CuZnGaS3 in P21, No. 4 was studied in r²SCAN, where its O2 mass uptake (step 1) equals 4.1 %.